Computed values

According to r2SCAN + SOC, holes in Cu$_2$Te$_2$Se$_5$ in C2/m (remark: The undoped crystal's own electrons and holes change the coefficient by 10 μV/K or more up to 10²¹ per cm³ at 300 K, up to 10²¹ at 600 K and up to 10²¹ at 900 K, and the second set's often at heavier doping and lower temperature too. Those values hang on the overlap, and on giving electrons and holes the same relaxation time. r2SCAN can close a real gap) has a 300 K Seebeck coefficient when doped to 1e+18 carriers per cubic centimeter of 19 μV K⁻¹, a 300 K Seebeck coefficient when doped to 1e+19 carriers per cubic centimeter of 20 μV K⁻¹, a 300 K Seebeck coefficient when doped to 1e+20 carriers per cubic centimeter of 33 μV K⁻¹ and a 300 K Seebeck coefficient when doped to 1e+21 carriers per cubic centimeter of 35 μV K⁻¹. At the HSE06 + SOC level, holes in NaNbO$_2$F$_2$ in P2$_1$/c (remark: The holes are so heavy that they may hop rather than move in bands, which the calculation assumes) shows a 300 K Seebeck coefficient when doped to 1e+18 carriers per cubic centimeter of 783 μV K⁻¹, a 300 K Seebeck coefficient when doped to 1e+19 carriers per cubic centimeter of 585 μV K⁻¹, a 300 K Seebeck coefficient when doped to 1e+20 carriers per cubic centimeter of 386 μV K⁻¹ and a 300 K Seebeck coefficient when doped to 1e+21 carriers per cubic centimeter of 187 μV K⁻¹. At the r2SCAN + SOC level, holes in WMo2Se2S4 in P3m1 (remark: The undoped crystal's own electrons and holes change the coefficient by 10 μV/K or more up to 10¹⁹ per cm³ at 900 K, and the second set's often at heavier doping and lower temperature too. Those values hang on the gap, and on giving electrons and holes the same relaxation time. r2SCAN usually makes a gap too narrow. HSE06 gives these bands a gap of 1.08 eV) shows a 300 K Seebeck coefficient when doped to 1e+18 carriers per cubic centimeter of 520 μV K⁻¹, a 300 K Seebeck coefficient when doped to 1e+19 carriers per cubic centimeter of 325 μV K⁻¹, a 300 K Seebeck coefficient when doped to 1e+20 carriers per cubic centimeter of 146 μV K⁻¹ and a 300 K Seebeck coefficient when doped to 1e+21 carriers per cubic centimeter of 47 μV K⁻¹. At the r2SCAN + SOC level, electrons in NaHSO4 in P21/c shows a 300 K Seebeck coefficient when doped to 1e+18 carriers per cubic centimeter of -417 μV K⁻¹, a 300 K Seebeck coefficient when doped to 1e+19 carriers per cubic centimeter of -225 μV K⁻¹ and a 300 K Seebeck coefficient when doped to 1e+20 carriers per cubic centimeter of -74 μV K⁻¹. At the HSE06 + SOC level, electrons in K$_2$AuBi in Cmcm shows a 300 K Seebeck coefficient when doped to 1e+18 carriers per cubic centimeter of -405 μV K⁻¹, a 300 K Seebeck coefficient when doped to 1e+19 carriers per cubic centimeter of -214 μV K⁻¹, a 300 K Seebeck coefficient when doped to 1e+20 carriers per cubic centimeter of -77 μV K⁻¹ and a 300 K Seebeck coefficient when doped to 1e+21 carriers per cubic centimeter of -34 μV K⁻¹. At the r2SCAN + SOC level, electrons in Ba$_2$TiSnO$_6$ in Fm$\bar{3}$m shows a 300 K Seebeck coefficient when doped to 1e+18 carriers per cubic centimeter of -788 μV K⁻¹, a 300 K Seebeck coefficient when doped to 1e+19 carriers per cubic centimeter of -589 μV K⁻¹, a 300 K Seebeck coefficient when doped to 1e+20 carriers per cubic centimeter of -392 μV K⁻¹ and a 300 K Seebeck coefficient when doped to 1e+21 carriers per cubic centimeter of -201 μV K⁻¹. At the r2SCAN + SOC level, holes in Sr$_3$TeS$_2$ in P$\bar{3}$m1 shows a 300 K Seebeck coefficient when doped to 1e+18 carriers per cubic centimeter of 466 μV K⁻¹, a 300 K Seebeck coefficient when doped to 1e+19 carriers per cubic centimeter of 272 μV K⁻¹, a 300 K Seebeck coefficient when doped to 1e+20 carriers per cubic centimeter of 104 μV K⁻¹ and a 300 K Seebeck coefficient when doped to 1e+21 carriers per cubic centimeter of 21 μV K⁻¹. According to HSE06 + SOC, holes in delafossite AgInO2 in R-3m has a 300 K Seebeck coefficient when doped to 1e+18 carriers per cubic centimeter of 735 μV K⁻¹, a 300 K Seebeck coefficient when doped to 1e+19 carriers per cubic centimeter of 537 μV K⁻¹, a 300 K Seebeck coefficient when doped to 1e+20 carriers per cubic centimeter of 338 μV K⁻¹ and a 300 K Seebeck coefficient when doped to 1e+21 carriers per cubic centimeter of 144 μV K⁻¹. At the r2SCAN + SOC level, holes in ScRhSi$_2$ in Pnma (remark: The undoped crystal's own electrons and holes change the coefficient by 10 μV/K or more up to 10²¹ per cm³ at 300 K, up to 10²¹ at 600 K and up to 10²¹ at 900 K, and the second set's often at heavier doping and lower temperature too. Those values hang on the overlap, and on giving electrons and holes the same relaxation time. HSE06 gives these bands no gap) shows a 300 K Seebeck coefficient when doped to 1e+18 carriers per cubic centimeter of 2 μV K⁻¹, a 300 K Seebeck coefficient when doped to 1e+19 carriers per cubic centimeter of 2 μV K⁻¹, a 300 K Seebeck coefficient when doped to 1e+20 carriers per cubic centimeter of 1 μV K⁻¹ and a 300 K Seebeck coefficient when doped to 1e+21 carriers per cubic centimeter of 1 μV K⁻¹. At the r2SCAN + SOC level, electrons in ordered CuIn$_{0.75}$Al$_{0.25}$Se$_2$ in P1 (remark: The undoped crystal's own electrons and holes change the coefficient by 10 μV/K or more up to 10¹⁸ per cm³ at 600 K and up to 10¹⁹ at 900 K, and the second set's often at heavier doping and lower temperature too. Those values hang on the gap, and on giving electrons and holes the same relaxation time. r2SCAN usually makes a gap too narrow. HSE06 gives these bands a gap of 1.01 eV) shows a 300 K Seebeck coefficient when doped to 1e+18 carriers per cubic centimeter of -160 μV K⁻¹ and a 300 K Seebeck coefficient when doped to 1e+19 carriers per cubic centimeter of -56 μV K⁻¹. According to HSE06 + SOC, electrons in PdS$_2$ in C2/m has a 300 K Seebeck coefficient when doped to 1e+18 carriers per cubic centimeter of -545 μV K⁻¹, a 300 K Seebeck coefficient when doped to 1e+19 carriers per cubic centimeter of -348 μV K⁻¹, a 300 K Seebeck coefficient when doped to 1e+20 carriers per cubic centimeter of -164 μV K⁻¹ and a 300 K Seebeck coefficient when doped to 1e+21 carriers per cubic centimeter of -53 μV K⁻¹. At the HSE06 + SOC level, electrons in B2 BaTe shows a 300 K Seebeck coefficient when doped to 1e+18 carriers per cubic centimeter of -447 μV K⁻¹, a 300 K Seebeck coefficient when doped to 1e+19 carriers per cubic centimeter of -253 μV K⁻¹, a 300 K Seebeck coefficient when doped to 1e+20 carriers per cubic centimeter of -93 μV K⁻¹ and a 300 K Seebeck coefficient when doped to 1e+21 carriers per cubic centimeter of -36 μV K⁻¹. At the HSE06 + SOC level, holes in ordered Cd$_{0.5}$Zn$_{0.5}$Te in R3m shows a 300 K Seebeck coefficient when doped to 1e+18 carriers per cubic centimeter of 378 μV K⁻¹, a 300 K Seebeck coefficient when doped to 1e+19 carriers per cubic centimeter of 201 μV K⁻¹, a 300 K Seebeck coefficient when doped to 1e+20 carriers per cubic centimeter of 98 μV K⁻¹ and a 300 K Seebeck coefficient when doped to 1e+21 carriers per cubic centimeter of 27 μV K⁻¹. At the HSE06 + SOC level, electrons in Hg3SiS2F6 in P-3m1 shows a 300 K Seebeck coefficient when doped to 1e+18 carriers per cubic centimeter of -450 μV K⁻¹, a 300 K Seebeck coefficient when doped to 1e+19 carriers per cubic centimeter of -255 μV K⁻¹, a 300 K Seebeck coefficient when doped to 1e+20 carriers per cubic centimeter of -92 μV K⁻¹ and a 300 K Seebeck coefficient when doped to 1e+21 carriers per cubic centimeter of -20 μV K⁻¹. At the HSE06 + SOC level, holes in Ba$_2$SrUO$_6$ in P2$_1$/c shows a 300 K Seebeck coefficient when doped to 1e+18 carriers per cubic centimeter of 735 μV K⁻¹, a 300 K Seebeck coefficient when doped to 1e+19 carriers per cubic centimeter of 537 μV K⁻¹, a 300 K Seebeck coefficient when doped to 1e+20 carriers per cubic centimeter of 342 μV K⁻¹ and a 300 K Seebeck coefficient when doped to 1e+21 carriers per cubic centimeter of 165 μV K⁻¹. At the HSE06 + SOC level, electrons in LaCuW$_2$O$_8$ in P$\bar{1}$ shows a 300 K Seebeck coefficient when doped to 1e+18 carriers per cubic centimeter of -701 μV K⁻¹, a 300 K Seebeck coefficient when doped to 1e+19 carriers per cubic centimeter of -503 μV K⁻¹, a 300 K Seebeck coefficient when doped to 1e+20 carriers per cubic centimeter of -305 μV K⁻¹ and a 300 K Seebeck coefficient when doped to 1e+21 carriers per cubic centimeter of -110 μV K⁻¹. At the r2SCAN + SOC level, electrons in PtAu$_2$F$_6$ in P2$_1$/c (remark: The undoped crystal's own electrons and holes change the coefficient by 10 μV/K or more up to 10¹⁹ per cm³ at 600 K and up to 10²⁰ at 900 K, and the second set's often at heavier doping and lower temperature too. Those values, of which some even have their sign reversed, hang on the gap, and on giving electrons and holes the same relaxation time. r2SCAN usually makes a gap too narrow. HSE06 gives these bands a gap of 1.52 eV) shows a 300 K Seebeck coefficient when doped to 1e+18 carriers per cubic centimeter of -656 μV K⁻¹, a 300 K Seebeck coefficient when doped to 1e+19 carriers per cubic centimeter of -458 μV K⁻¹, a 300 K Seebeck coefficient when doped to 1e+20 carriers per cubic centimeter of -264 μV K⁻¹ and a 300 K Seebeck coefficient when doped to 1e+21 carriers per cubic centimeter of -94 μV K⁻¹. According to r2SCAN + SOC, electrons in ordered HfSe$_{1.5}$S$_{1.5}$ in Pm (remark: The undoped crystal's own electrons and holes change the coefficient by 10 μV/K or more up to 10¹⁹ per cm³ at 900 K, and the second set's often at heavier doping and lower temperature too. Those values hang on the gap, and on giving electrons and holes the same relaxation time. r2SCAN usually makes a gap too narrow. HSE06 gives these bands a gap of 1.21 eV) has a 300 K Seebeck coefficient when doped to 1e+18 carriers per cubic centimeter of -578 μV K⁻¹, a 300 K Seebeck coefficient when doped to 1e+19 carriers per cubic centimeter of -382 μV K⁻¹, a 300 K Seebeck coefficient when doped to 1e+20 carriers per cubic centimeter of -202 μV K⁻¹ and a 300 K Seebeck coefficient when doped to 1e+21 carriers per cubic centimeter of -57 μV K⁻¹. At the r2SCAN + SOC level, electrons in ZrSe3 in Cmcm (remark: The undoped crystal's own electrons and holes change the coefficient by 10 μV/K or more up to 10¹⁸ per cm³ at 600 K and up to 10¹⁹ at 900 K, and the second set's often at heavier doping and lower temperature too. Those values hang on the gap, and on giving electrons and holes the same relaxation time. r2SCAN usually makes a gap too narrow. HSE06 gives these bands a gap of 0.91 eV) shows a 300 K Seebeck coefficient when doped to 1e+18 carriers per cubic centimeter of -546 μV K⁻¹, a 300 K Seebeck coefficient when doped to 1e+19 carriers per cubic centimeter of -350 μV K⁻¹, a 300 K Seebeck coefficient when doped to 1e+20 carriers per cubic centimeter of -172 μV K⁻¹ and a 300 K Seebeck coefficient when doped to 1e+21 carriers per cubic centimeter of -40 μV K⁻¹. At the r2SCAN + SOC level, holes in CuVO$_4$ in Imma (remark: The undoped crystal's own electrons and holes change the coefficient by 10 μV/K or more up to 10¹⁹ per cm³ at 600 K and up to 10²⁰ at 900 K, and the second set's often at heavier doping and lower temperature too. Those values hang on the gap, and on giving electrons and holes the same relaxation time. r2SCAN usually makes a gap too narrow. HSE06 gives these bands a gap of 1.88 eV) shows a 300 K Seebeck coefficient when doped to 1e+18 carriers per cubic centimeter of 647 μV K⁻¹, a 300 K Seebeck coefficient when doped to 1e+19 carriers per cubic centimeter of 452 μV K⁻¹, a 300 K Seebeck coefficient when doped to 1e+20 carriers per cubic centimeter of 259 μV K⁻¹ and a 300 K Seebeck coefficient when doped to 1e+21 carriers per cubic centimeter of 97 μV K⁻¹. According to r2SCAN + SOC, holes in Ge3As2Se6 in R-3m (remark: The undoped crystal's own electrons and holes change the coefficient by 10 μV/K or more up to 10¹⁹ per cm³ at 600 K and up to 10²⁰ at 900 K, and the second set's often at heavier doping and lower temperature too. Those values hang on the gap, and on giving electrons and holes the same relaxation time. r2SCAN usually makes a gap too narrow. HSE06 gives these bands a gap of 0.54 eV) has a 300 K Seebeck coefficient when doped to 1e+18 carriers per cubic centimeter of 471 μV K⁻¹, a 300 K Seebeck coefficient when doped to 1e+19 carriers per cubic centimeter of 275 μV K⁻¹, a 300 K Seebeck coefficient when doped to 1e+20 carriers per cubic centimeter of 89 μV K⁻¹ and a 300 K Seebeck coefficient when doped to 1e+21 carriers per cubic centimeter of 54 μV K⁻¹. According to HSE06 + SOC, electrons in Ba$_2$TeSe$_2$ in I4/mmm has a 300 K Seebeck coefficient when doped to 1e+18 carriers per cubic centimeter of -491 μV K⁻¹, a 300 K Seebeck coefficient when doped to 1e+19 carriers per cubic centimeter of -296 μV K⁻¹, a 300 K Seebeck coefficient when doped to 1e+20 carriers per cubic centimeter of -124 μV K⁻¹ and a 300 K Seebeck coefficient when doped to 1e+21 carriers per cubic centimeter of -35 μV K⁻¹. According to r2SCAN + SOC, holes in Rh(SO4)F in P-1 (remark: The undoped crystal's own electrons and holes change the coefficient by 10 μV/K or more up to 10¹⁸ per cm³ at 900 K, and the second set's often at heavier doping and lower temperature too. Those values hang on the gap, and on giving electrons and holes the same relaxation time. r2SCAN usually makes a gap too narrow. HSE06 gives these bands a gap of 3.23 eV) has a 300 K Seebeck coefficient when doped to 1e+18 carriers per cubic centimeter of 750 μV K⁻¹, a 300 K Seebeck coefficient when doped to 1e+19 carriers per cubic centimeter of 552 μV K⁻¹, a 300 K Seebeck coefficient when doped to 1e+20 carriers per cubic centimeter of 356 μV K⁻¹ and a 300 K Seebeck coefficient when doped to 1e+21 carriers per cubic centimeter of 170 μV K⁻¹. At the r2SCAN + SOC level, holes in KCrO$_3$Cl in P2$_1$/c (remark: The holes are so heavy that they may hop rather than move in bands, which the calculation assumes) shows a 300 K Seebeck coefficient when doped to 1e+18 carriers per cubic centimeter of 783 μV K⁻¹, a 300 K Seebeck coefficient when doped to 1e+19 carriers per cubic centimeter of 585 μV K⁻¹, a 300 K Seebeck coefficient when doped to 1e+20 carriers per cubic centimeter of 386 μV K⁻¹ and a 300 K Seebeck coefficient when doped to 1e+21 carriers per cubic centimeter of 182 μV K⁻¹.